Simulation summary

Crystal	System	Method	Isotropic hyperfine parameter A_iso of ¹⁴N [MHz]	¹⁴N anisotropic hyperfine constant b (A∥ = a + 2b) [MHz]	Spin density integrated over the atom's Voronoi cell [electrons]
wurtzite AlN	C_N-B_Al pair, charge +2, spin 1/2, about Cs symmetry, nucleus: N with 1 B at 1.51 Å and 3 Al at 1.92 to 2.00 Å, 2.57 Å from the atom with the most spin, mean of 2 alike	DD-PBE0 on HSE06 geometries	5.54	1.44	0.025